First-principles data

According to MVS, Zr2W2N3 [C2/m] (-1.6% uniaxial strain along [100]) has a density of states within about 0.2 eV of the Fermi level of 0.239 states/eV per atom.